formula & symmetry & functional & surface energy [J/m²] \\
\hline
double perovskite Cs$_2$BiCuCl$_6$ (211) & - & r2SCAN+rVV10 & 0.3 \\
Dy$_5$Zn$_3$ (104) & P4/mmm & r2SCAN & 1.1 \\